{"formula": "ZnSnF4", "sg": "P-1", "xc": "r2SCAN", "bulk modulus K [GPa]": 36}
{"formula": "hexagonal RhSn", "sg": "P63/mmc, No. 194", "xc": "r2SCAN", "bulk modulus K [GPa]": 147}
{"formula": "monoclinic Au3P11", "sg": "Cm, No. 8", "xc": "r2SCAN", "bulk modulus K [GPa]": 69}
{"formula": "tetragonal La2IrAgAu", "sg": "P4/nmm, No. 129", "xc": "r2SCAN", "bulk modulus K [GPa]": 73}
{"formula": "orthorhombic La4IrSi3", "sg": "Pmm2, No. 25", "xc": "r2SCAN", "bulk modulus K [GPa]": 69}
{"formula": "cubic ScCoNiSn", "sg": "F-43m, No. 216", "xc": "r2SCAN", "bulk modulus K [GPa]": 133}
{"formula": "Ca2GeSi", "sg": "P21/m", "xc": "r2SCAN", "bulk modulus K [GPa]": 54}
{"formula": "G-phase Ta6Fe16Si7", "xc": "r2SCAN", "bulk modulus K [GPa]": 193}
{"formula": "tetragonal Ni5Ga4Al", "sg": "P4/mmm, No. 123", "xc": "r2SCAN", "bulk modulus K [GPa]": 178}
{"formula": "hexagonal SrHg3", "sg": "P63/mmc, No. 194", "xc": "r2SCAN", "bulk modulus K [GPa]": 37}
{"formula": "monoclinic FeSiO3", "sg": "C2/c, No. 15", "measured": "bulk modulus = 113 GPa (clinoferrosilite, C2/c, single crystal, isothermal, third-order Birch-Murnaghan fit, high-pressure phase extrapolated to zero pressure, high-pressure single-crystal XRD)", "xc": "r2SCAN+U", "bulk modulus K [GPa]": 83}
{"formula": "monoclinic Sr4Au5Ge3", "sg": "Cm, No. 8", "xc": "r2SCAN", "bulk modulus K [GPa]": 44}
{"formula": "rhombohedral Sc4PdAgZn2", "sg": "R-3m, No. 166", "xc": "r2SCAN", "bulk modulus K [GPa]": 92}
{"formula": "Cr2Ni9Ge", "sg": "P4/mmm", "xc": "r2SCAN", "bulk modulus K [GPa]": 199}
{"formula": "Sr2RhZn3Ge4", "sg": "P-4m2", "xc": "r2SCAN", "bulk modulus K [GPa]": 72}
{"formula": "NiTi2S4", "sg": "C2/m", "xc": "r2SCAN", "bulk modulus K [GPa]": 79}
{"formula": "monoclinic Sr2WMoO6", "sg": "P21/c, No. 14", "xc": "r2SCAN+U", "bulk modulus K [GPa]": 171}
{"formula": "orthorhombic InNbTeO5(TeO3)", "sg": "Pca21, No. 29", "xc": "r2SCAN", "bulk modulus K [GPa]": 77}
{"formula": "orthorhombic SrMgZn2F8", "sg": "Cmmm, No. 65", "xc": "r2SCAN", "bulk modulus K [GPa]": 90}
{"formula": "tetragonal Ca2Ir2GaSi", "sg": "P4mm, No. 99", "xc": "r2SCAN", "bulk modulus K [GPa]": 77}
{"formula": "hexagonal MoNi5", "sg": "P-62m, No. 189", "xc": "r2SCAN", "bulk modulus K [GPa]": 242}
{"formula": "orthorhombic HfB", "sg": "Cmcm, No. 63", "xc": "r2SCAN", "bulk modulus K [GPa]": 203}
{"formula": "tetragonal Cu2MgSnSe4", "sg": "P-42m, No. 111", "xc": "r2SCAN", "bulk modulus K [GPa]": 59}
{"formula": "orthorhombic Fe2Pd6Cu", "sg": "Fmmm, No. 69", "xc": "r2SCAN", "bulk modulus K [GPa]": 176}
{"formula": "LaRh2Zn3", "sg": "P6/mmm", "xc": "r2SCAN", "bulk modulus K [GPa]": 118}
{"formula": "SrCu3Ti4O12", "sg": "Im-3", "xc": "r2SCAN", "bulk modulus K [GPa]": 225}
{"formula": "tetragonal TaNbNiPd", "sg": "P4mm, No. 99", "xc": "r2SCAN", "bulk modulus K [GPa]": 212}
{"formula": "monoclinic Mg5In5Sn2", "sg": "C2/m, No. 12", "xc": "r2SCAN", "bulk modulus K [GPa]": 47}
{"formula": "orthorhombic TiFe6Al6", "sg": "Immm, No. 71", "xc": "r2SCAN", "bulk modulus K [GPa]": 136}
{"formula": "Sr3CoRu2O9", "sg": "P-3m1", "xc": "r2SCAN+U", "bulk modulus K [GPa]": 160}
{"formula": "tetragonal Fe3Ir4", "sg": "I4/mmm, No. 139", "xc": "r2SCAN", "bulk modulus K [GPa]": 255}
{"formula": "LaBi3S6", "sg": "P21/m", "xc": "r2SCAN+rVV10", "bulk modulus K [GPa]": 47}